Computed values

δ′-NTi2 by HISS → density of states within about 0.2 eV of the Fermi energy 0.282 states/eV per atom
Mg3TaPd4 [P4/mmm], (110) surface, 8.3 Å film by DFT-PBEsol → density of states within about 0.2 eV of the Fermi energy 0.601 states/eV per atom